Calculated properties

[r2SCAN+rVV10] bare TiN(100), C atom (in C3H9Si; bonded to 3 H and Si; one of 3 alike) of the adsorbed product of the step SiMe3(NHSiMe3) → SiMe3* + NHSiMe3*, coverage 0.86 per nm² (remark: the program warned about the relaxation's electronic state; the product may have lower forms): minimum C–H bond length = 1.09 Å, C-H bond length (max) = 1.10 Å, d(C–Si) = 1.88 Å, height above the topmost non-hydrogen atom of the adsorbate-free surface = 2.9 Å